K2CuIrH6 (P-3m1) was studied in HSE06, where its CBM effective mass equals 0.69 mₑ.

K2HfF6 (potassium fluorohafnate) (#189) was studied in LDA, where its CBM effective mass equals 0.66 mₑ.

Within r2SCAN+D3(BJ), ScOBr (scandium oxide bromide) (#59) (remark: doubtful) is found to have a CBM effective mass of 1.62 mₑ.

PdGeSe3 (#12) was studied in rev-vdW-DF2 (remark: doubtful), where its CBM effective mass equals 0.31 mₑ.

Within r2SCAN+rVV10, an atomically thin sheet of Hf2ZrS4Se2 (#8) (2-layer) (remark: doubtful) is found to have a CBM effective mass of 0.44 mₑ.

GaAlNSb (Cc) was studied in LDA, where its CBM effective mass equals 0.08 mₑ.

Cs2As2P (#69) was studied in vdW-DF3-opt1, where its CBM effective mass equals 0.53 mₑ.

Within PBEsol, La6Mn2InGaS14 (#143) (remark: not the ground state; doubtful: the gap is so narrow that the bands may be inverted) is found to have a CBM effective mass of 1.52 mₑ.

Ca2AlCrF10 (P-1) was studied in r2SCAN (remark: doubtful), where its CBM effective mass equals 7.90 mₑ.

Ag2GeS2Se (#36) was studied in PBEsol, where its CBM effective mass equals 0.07 mₑ.

Mg2Ge2PSb3 (C2) was studied in PBEsol+D3, where its CBM effective mass equals 0.06 mₑ.

Within PBEsol, Ta2SbO7F (#65) is found to have a CBM effective mass of 0.31 mₑ.

Ba4Au2S4BrCl (#10) was studied in PBEsol (remark: doubtful: the cells may differ in a second way, such as a distortion that only some of them made, so their differences needn't come from the stated change), where its CBM effective mass equals 1.49 mₑ.

ZnCdGaNO2 (#4) was studied in PBEsol, where its CBM effective mass equals 0.10 mₑ.

Within PBEsol, Sr2HfTiO6 (#87) (remark: doubtful) is found to have a CBM effective mass of 0.77 mₑ.

FrNaH2 (#129) was studied in MS-PBEl, where its CBM effective mass equals 0.45 mₑ.

Sr4Si3GeF4 (#6) was studied in PBEsol, where its CBM effective mass equals 0.28 mₑ.

Within SG4, Y3BiO4Se2 (Amm2) is found to have a CBM effective mass of 0.89 mₑ.

ZrSe2 (zirconium(IV) selenide) (#166) was studied in vdW-DF-cx, where its CBM effective mass equals 0.41 mₑ.

ZnCd4SeSTe3 (#8) was studied in r2SCAN, where its CBM effective mass equals 0.10 mₑ.

In2GeTe6 (#15) was studied in vdW-DF2, where its CBM effective mass equals 0.34 mₑ.

Within PBEsol, Fr3Ag3Sb2 (#166) (remark: doubtful) is found to have a CBM effective mass of 0.27 mₑ.

An atomically thin sheet of ZrS2 (zirconium(IV) sulfide) (#166) (4-layer) was studied in LDA, where its CBM effective mass equals 0.41 mₑ.

Ga2AlP2Sb (#8) was studied in PBEsol, where its CBM effective mass equals 0.24 mₑ.

Within PBEsol, Sr2P2O7 (C2/m) is found to have a CBM effective mass of 0.49 mₑ.

Within vdW-DF-cx, an atomically thin sheet of SiSe (silicon monoselenide) (#36) (3-layer) is found to have a CBM effective mass of 0.43 mₑ.

Within PBEsol, Mg8S6TeSe (#121) is found to have a CBM effective mass of 0.26 mₑ.

Within PBEsol, Ag2ZnSiO4 (I-4) (remark: doubtful: the gap is so narrow that the bands may be inverted) is found to have a CBM effective mass of 0.27 mₑ.

Cs2TaVCl12 (#10) was studied in r2SCAN (remark: doubtful), where its CBM effective mass equals 3.29 mₑ.

AgZn2AlSe4 (I-42m) was studied in TM, where its CBM effective mass equals 0.13 mₑ.

SiBiTe3 (#162) was studied in r2SCAN+D3(BJ), where its CBM effective mass equals 0.25 mₑ.

InAl2P3 (#12) was studied in r2SCAN (remark: doubtful), where its CBM effective mass equals 0.24 mₑ.